DFT results

Task: estimate the SCAN result for Ag$_2$PbHfO$_4$ in P$\bar{6}$m2.
Answer: calculated band gap 0.40 eV

Task: estimate the evGW0@r2SCAN result for HfZr$_3$O$_8$ in R$\bar{3}$m.
Answer: calculated band gap 5.15 eV